Calculations on a 6-atom antimony cluster adsorbed on the α-cristobalite SiO₂(101) surface bearing 2.4 trimethylsiloxy and 2.4 OH groups per nm² (unreacted with the surface) with rev-vdW-DF2 (remark: the same calculation in r2SCAN+rVV10 missed its lab check; may include a change of the surface itself; the flat form isn't level) yield an energy change on going from the flat-lying to the heaped or upright form of -1.92 eV.
With HSE06, we obtain for an Y_Al-Oᵢ pair in α-aluminum oxide (R3̄c, no. 167) (charge +1, spin 1/2, about C1 symmetry, nucleus: O with 4 Al at 1.86 to 2.03 Å, 2.33 Å from the atom with the most spin) a ¹⁷O A-tensor eigenvalue of smallest magnitude of -4.19 MHz, an oxygen-17 hyperfine interaction tensor eigenvalue with the middle absolute value of -4.32 MHz, a ¹⁷O A-tensor eigenvalue of largest magnitude of -57.4 MHz and a core contribution to the ¹⁷O Fermi contact term of 14.6 MHz.
Calculations on the reaction Rh(Me-amd)(CO)2* + O* → Rh(CO)2* + CH3NC(CH3)(O)NCH3* on Rh(111) precovered with 10.2 O per nm² (1.57 nm² cell, Me-amd: N,N'-dimethylacetamidinate) with harmonic transition-state theory on r2SCAN+rVV10//rev-vdW-DF2 (remark: the same calculation in rev-vdW-DF2 missed its lab check on clean surfaces' barriers; the barrier may be too high, as the path starts above the reactants' lowest state; DFT didn't follow the whole path; the slab's lower magnetic state isn't used; may be too fast, as any rise to the separated fragments isn't counted) yield a log10 of the forward rate constant in s⁻¹ at 200 °C, per site at unit coverages of -40.7, a log10 of the forward rate constant in s⁻¹ at 300 °C, per site at unit coverages of -31.3 and a log10 of the forward rate constant in s⁻¹ at 400 °C, per site at unit coverages of -24.7.
With r2SCAN+rVV10, we obtain for the reaction 1/2 Br2(g) → Br(surface) on ZrN(100) slab, initially bare, with Br surface coverage of 9.5 atoms per square nanometre (surface area of 0.84 nm² per cell) (remark: not checked against measurements) a mean energy of reaction for building up this coverage from zero of -2.45 eV and an average reaction energy from 7.2 per nm² to this coverage of -1.65 eV.
With optB88-vdW//rev-vdW-DF2, we obtain for SiCl₃ adsorbed on Si-terminated PtSi(011) (axes b < a < c) precovered with 10.1 Pt per nm² (in-plane cell area 1.58 nm²) (remark: the same calculation in rev-vdW-DF2 missed its lab check on clean surfaces; an adsorbed state may be short-lived) a reaction energy to form it from the gases HCl, SiH₄ and H₂ of -4.58 eV and an adsorption energy difference from the bare surface (positive if weaker) of -0.95 eV.
With r2SCAN, we obtain for an O atom (bonded to 3 In; 2.77 Å from the defect) at an O vacancy holding two H (charge 0; as two H on metals; the missing O was bonded to 2 In and 2 Ga; nearest metals Ga at 2.2 Å, Ga at 2.2 Å, In at 2.3 Å, In at 2.8 Å and In at 3.4 Å) in a-InGaO (In:Ga = 1:1) (remark: not checked against measurements; a learned potential made the glass; with the core hole its sign may differ) an initial-state O 1s core-level binding energy shift relative to the O average in the defect-free film of -0.42 eV and a defect-induced initial-state shift in the O 1s binding energy of the same atom of -0.23 eV.
With ωB97M-V/C-PCM//B3LYP-D4, we obtain for the aqueous cleavage of the Ge-O bond of Ge(OH)3-OGe(OH)3 (a cluster model of GeO2) by acid hydrolysis with H3O⁺ (6 further explicit waters, etchant at 1 mol/L, associative path) (remark: this method missed its lab check; probably too high, as the hydronium must stay beside the bond) a relative Gibbs energy of intermediate 3 (adduct, 25 °C, separated reactants = 0) of 51.1 kJ/mol, a free energy of the Ge–O bond-breaking transition state TS4 relative to the isolated reactants at 25 °C of 46.4 kJ/mol and a Gibbs free energy change from the separated reactants to the product complex at 25 °C of 27.0 kJ/mol.
With r2SCAN+rVV10, we obtain for the W(110) surface carrying 4.7 adsorbed sulfur atoms per nm², with no termination before adsorption (surface area of 0.85 nm² per cell) a Q_Bader (mean, before modification) of surface W that ends up bonded to 1 added S of -0.07 e, a mean net atomic charge (Bader) after modification, surface W with 1 added S neighbours of 0.20 e, a dbb(W–W), mean over intact back bonds, before modification, surface W bonded to 1 added S of 2.717 Å and a post-modification average W–W back-bond distance (unbroken bonds) at surface W sites with 1 added S of 2.723 Å.
With r2SCAN on r2SCAN+rVV10 geometries, we obtain for the reaction Zn-O + NH3 → Zn-NH2 + H-O of one molecule with one Zn-O bond in glassy InGaZnO₄ (at one 1.95 Å bond picked for a low transition state and for a low product, with the attacked Zn bonded to 4 O, and the leaving O to 2 Zn, 1 Ga and 1 In at angles of 90°, 104° and 157° to the bond) (remark: barely checked against measurements; a learned potential made the glass; other bonds change too; probably about 0.2 eV too low, to judge by coupled cluster on molecules; the search is unsure in glasses with a metal; includes the molecule's move from another atom, where it may react more easily; the attacked bond doesn't fully break; a higher saddle may lie on the way) a transition-state energy above the molecule's lowest state beside the bond of 0.85 eV.
With r2SCAN+rVV10, we obtain for a 6-atom Pt cluster on bare wurtzite ZnO(10-10) (lowest form found, unreacted with the surface) (remark: this method missed its lab check; the intact adatom is only metastable; rests on an intact structure that is metastable against reacting with the surface) an island binding energy per atom with respect to well-separated adatoms (> 0 if bound) of 1.50 eV and a detachment energy of one atom to an isolated adatom of 2.12 eV.
With PBEsol, we obtain for Se substituting for Cu at the Σ5 (210)[001] symmetric tilt grain boundary in fcc Cu (one Se atom per 0.14 nm² of boundary, pulled along its normal at 0 K with the lateral lattice held, 30-site bicrystal 3.6 Å across at its narrowest with boundaries 12 Å apart, strain counted from the clean bicrystal's length, tension positive) (remark: not fully relaxed; a rearranged structure's, as it has already given way in part) a σn at ε = 11.25% of 5.9 GPa, a σn at ε = 12% of 5.2 GPa, a σn at ε = 19.5% of 3.9 GPa and a σn at ε = 21% of 6.8 GPa.
Calculations on C on N's site next to Sc on Al's site in wurtzite AlN (P63mc) (charge 0, spin 1/2, about C3v symmetry) with r2SCAN on HSE06 geometries yield a total spin-up minus spin-down population of the Al atoms of 0.03 electrons, a total spin-up minus spin-down population of the C atoms of 0.67 electrons, a total spin-up minus spin-down population of the N atoms of 0.16 electrons and a total spin-up minus spin-down population of the Sc atoms of 0.14 electrons.
Calculations on layered perovskite Sr₄Ti₃O₁₀ (Ruddlesden-Popper type) with Ca occupying 2 of the Sr sites in every 2 formula units (lowest arrangement found, stress-free, space group Pc) with HSE06 on r2SCAN+rVV10 geometries (remark: not checked against measurements; the Ruddlesden-Popper cell can't hold tilts that may lower it) yield a theoretical band gap of 3.44 eV.
Calculations on an O atom (bonded to 2 In and 1 Zn; to 3 In and 1 Zn without the defect; 3.64 Å from the defect) at interstitial H (charge -1; as H on metal; nearest metals Zn at 1.6 Å, In at 2.0 Å, Zn at 2.4 Å, Zn at 2.7 Å and Zn at 3.1 Å) in amorphous In-Zn oxide (In:Zn = 1:1) with r2SCAN (remark: such values missed their lab check; a learned potential made the glass; usually not the lowest form at this charge; includes a lasting rearrangement of the glass) yield a ¹⁷O quadrupole coupling constant (C_Q) of -2.71 MHz and an EFG asymmetry parameter η of 0.55.
Calculations on HCO adsorbed on Mo(110) precovered with 6.2 Br per nm² (1.12 nm² cell) with rev-vdW-DF2 yield a net Bader charge of the adsorbate of -1.18 e, a ΔΦ_ads of 0.00 eV and a top harmonic vibrational frequency of the adsorbed species of 2932 1/cm.
Calculations on the gas-phase abstraction Ru(EtCp)(dmpd) + F → Ru(cyclo[C(CHCH3)CHCHCHCH])(dmpd) + HF (dmpd: 2,4-dimethylpentadienyl) with ωB97X-D3(BJ) yield a Ru Hirshfeld charge (first product) of 0.34 e, a F-H distance (new bond, second product) of 0.93 Å, a Mayer bond order of the new F-H bond in the second product of 0.97 and a Hirshfeld charge of the fluorine atom in the second product of -0.22 e.
Calculations on an Al atom (bonded to 5 O at 1.79 to 1.86 Å; 2.4 Å from the defect's centre; 0.8 Å into the amorphous Al2O3 from the interface) at an O vacancy (charge +2; at the interface) in a stack of orthorhombic Hf₀.₅Zr₀.₅O₂(100)/amorphous Al₂O₃ stack with HSE06 (remark: one small model of the interface; the alloy is an ordered stand-in) yield an Al IAO charge (ground state) of 1.23 e.
Calculations on the band of the scissor of CH2 bonded to C and Ru (mixed with the antisymmetric deformation of CH3 bonded to Pt; C-C stretch of CH2 bonded to C and Ru; one mode per cell) at the reacting site after the step Pt(MeCp)Me3 → C9H15Pt* + H* (Pt(MeCp)Me3 dissociates at a C-H bond of the ring's methyl) on clean Ru(0001) surface (in-plane cell area of 1.0 nm²) with r2SCAN+rVV10 (remark: such values missed their lab check in r2SCAN+rVV10; the product may have lower forms) yield a harmonic frequency ω of 1453 1/cm.
Calculations on a La_Hf-Hᵢ pair in monoclinic hafnia (minimum-energy configuration at every charge state) with HSE06 (remark: the supercell may bias an open shell's anisotropy; not checked against measurements) yield a minimum eigenvalue of the elastic dipole tensor P(q = +1), electron chemical potential at the VBM (positive for a defect that expands the host) of 12.5 eV, an intermediate principal component of the defect elastic dipole in charge state +1, Fermi energy at the valence-band maximum, positive for a defect that expands the host of 20.6 eV and a P1 in the +1 charge state for EF = Ev (elastic dipole principal values ordered P1 ≥ P2 ≥ P3, positive for dilatation of the crystal) of 29.2 eV.
Calculations on an O atom (bonded to 1 H at 0.97 Å and 2 Hf at 2.10 to 2.29 Å; bonded to the added H; 1.4 Å into the amorphous HfO2 from the interface) at an O vacancy with added 2 H (charge +4; 0.7 Å into the amorphous HfO2 from the interface) in a stack of amorphous HfO2 on amorphous In3GaZn2O8 with r2SCAN ΔSCF on HSE06 geometries (remark: atoms' shifts narrowly missed their lab check; one small model of the interface; includes a wider rearrangement of the stack; the passivant doesn't stay bonded at the defect) yield an O 1s BE shift (reference: mean peak position inside the amorphous HfO₂, defect absent) of 1.94 eV.
With r2SCAN, we obtain for an O atom (bonded to 2 Ga and 2 Zn at 1.90 to 2.18 Å) in amorphous In-Ga-Zn oxide (In:Ga:Zn = 2:3:1) (defect-free, quenched sample 4) (remark: such values missed their lab check; a learned potential made the glass) a ¹⁷O quadrupole coupling constant (C_Q) of 3.45 MHz and an EFG asymmetry parameter η of 0.30.
With PBEsol on HSE06 geometries, we obtain for a vacancy of Ga next to interstitial H in zinc-blende GaP (F-43m) (charge -1, spin 1/2, about Cs symmetry) a total spin-up minus spin-down population of the Ga atoms of 0.11 electrons, a total spin-up minus spin-down population of the H atoms of 0.02 electrons and a total spin-up minus spin-down population of the P atoms of 0.87 electrons.
Calculations on a Cl atom (in CH3AlCl; bonded to Al, and to Ga of the surface) of reacted AlMe2Cl (split into CH3AlCl (on Ga and N) and CH3 (on Ga)) on clean GaN(101̄0) surface (areal coverage of 1.01 per square nanometer) with r2SCAN+rVV10 (remark: other products may be lower) yield a Cl-Al bond distance of 2.30 Å, a chlorine–gallium bond distance to the surface of 2.47 Å and a z coordinate relative to the highest non-hydrogen atom of the slab without adsorbate of 2.0 Å.
With PBEsol, we obtain for In at the coincidence interface of Cu(111) with β-Si3N4(0001) (one solute atom per 0.50 nm², matched at 9:1 surface cells, rotated by 0°, Si3N4 strained by -0.3% and -0.3%) (remark: the same calculation in r2SCAN missed its lab check; an idealized interface, with no sites tried inside the Si3N4; the conductor would break within itself first; the fracture surfaces are metastable; holds only for this coverage, as the guest rebuilds the face; includes a transfer of charge that parted faces wouldn't have) a solute-induced change in the work of separation per solute atom in the Rice-Wang model, solute on the Si₃N₄ side after fracture (negative = embrittling) of -0.74 eV.
With HSE06, we obtain for an Al_Si-B_Si pair in hafnon (hafnium orthosilicate) (charge -1, spin 1/2, about Cs symmetry, nucleus: Hf with 8 O at 2.08 to 2.36 Å, 2.36 Å from the atom with the most spin) (remark: the isotropic part lacks core polarization) a ¹⁷⁷Hf A-tensor eigenvalue of smallest magnitude of -9.94 MHz, a principal component of A(¹⁷⁷Hf) with the second-largest magnitude of -10.2 MHz and a hafnium-177 hyperfine interaction tensor eigenvalue farthest from zero of -11.6 MHz.
With RPBE//rev-vdW-DF2, we obtain for CH₃CHCH₂N(CH₃)CH₃(ads) → CH₃N(CH₃)CH₂CHCH₂(ads) + H(ads) on Al/Cu-terminated θ-CuAl₂(101) (remark: not checked against measurements) a reaction energy at infinite separation of the adsorbed species of 0.34 eV.
With HSE06 ΔSCF on r2SCAN geometries, we obtain for a Pd_Ge center in germanium-I (at the measured lattice, charge -2, atom: Ge with 1 Pd at 2.37 Å and 3 Ge at 2.42 to 2.49 Å, 2.4 Å from the defect) (remark: such values missed their lab check; the ground state's spin is unsure; one k-point can split like atoms by about 0.3 eV) a Ge 2p BE shift vs. pristine crystal of -0.72 eV.
With r2SCAN, we obtain for an In atom (bonded to 6 O; 2.51 Å from the defect) at interstitial H (charge -1; as H on metal; nearest metals In at 1.8 Å, In at 2.3 Å, In at 2.5 Å, In at 3.1 Å and In at 3.1 Å) in amorphous In-Zn oxide (In:Zn = 5:1) (remark: such values missed their lab check, which had only other elements; a learned potential made the glass; usually not the lowest form at this charge; includes a lasting rearrangement of the glass) a ¹¹⁵In quadrupolar coupling constant C_Q of 264 MHz and an EFG asymmetry parameter η of 0.67.
Calculations on diffusion of S toward the bulk at the stepped Ir(211) surface (S areal density 1.4 nm⁻², from the energetically preferred site in the top 2.15 Å to that 2.15–4.3 Å below the surface) with BEEF-vdW on rescaled rev-vdW-DF2 geometries (remark: not checked against measurements; a host atom moved far off its site; the saddle leads to a state with a displaced host atom; not the effective barrier, as the route passes a lower minimum that would trap the atom) yield a transition-state energy relative to the initial state, excluding zero-point energy of 2.95 eV.
Calculations on a Cl_C-Ti_Si pair in 4H-silicon carbide (P6₃mc, no. 186) (4H polytype, charge +1, spin 1, on the quasi-cubic site of C and the quasi-cubic site of Si, about Cs symmetry, nucleus: Si with 3 C at 1.83 to 1.84 Å and 2 Si at 2.61 to 2.62 Å, 4.14 Å from the atom with the most spin) with r2SCAN on HSE06 geometries (remark: the ground state is unsure) yield a Voronoi atomic spin population ρ of 0.362 electrons.
Calculations on a Ta_Zn center in S₃SeZn₄ (P4̄3m, no. 215) (ordered phase of the alloy) with HSE06 yield a zero-phonon line for electron capture in charge state +2 of 1.89 eV, a structural relaxation energy after a defect of charge +2 captures an electron of 0.32 eV, an average vibrational quantum for electron capture by a centre of charge +2 of 33 meV, a lower-bound Huang-Rhys factor for capture of an electron by the defect with charge +2 of 9.9, a classical electron capture barrier for charge state +2 of 1.90 eV and a PL peak position for radiative electron capture by the +2 charge state of 1.57 eV.
Calculations on a Cl atom (in Cl3Ti; bonded to Ti, and to Mg of the surface) of the adsorbed product of the step TiCl4 → TiCl3* + Cl* on clean MgO(100) surface (areal coverage of 0.71 per square nanometer) with r2SCAN ΔSCF on r2SCAN+rVV10 geometries (remark: not checked against measurements; the product may have lower forms) yield a Cl 2p3/2 binding energy shift relative to Cl bonded to Ti in gas-phase TiCl₄ of -3.50 eV, a Cl 2p3/2 BE shift, initial-state part (reference: Cl bonded to Ti in gas-phase TiCl₄) of -2.67 eV and a Cl 2p3/2 core-level shift minus its initial-state part, relative to Cl bonded to Ti in gas-phase TiCl₄ of -0.83 eV.